When gaseous Ta(NtBu)F3⁻ (doublet, anion of: (tert-butylimido)trifluorotantalum) is calculated with ωB97X-D3(BJ), the Hirshfeld charge on the Ta atom is 0.51 e, the Hirshfeld charge on the tert-butylimido ligand is -0.51 e, the least positive Hirshfeld charge on one F atom is -0.35 e, the most positive Hirshfeld charge on one F atom is -0.32 e, the Hirshfeld spin population on the Ta atom is 0.87 and the Hirshfeld spin population on the tert-butylimido ligand is 0.04. When gaseous TaBr (name: tantalum monobromide) is calculated with ωB97X-D3(BJ) (remark: a ground state's spin is unsure), the Hirshfeld charge on the Ta atom is 0.15 e, the Hirshfeld charge on the Br atom is -0.15 e, the Hirshfeld spin population on the Ta atom is 1.95 and the Hirshfeld spin population on the Br atom is 0.06.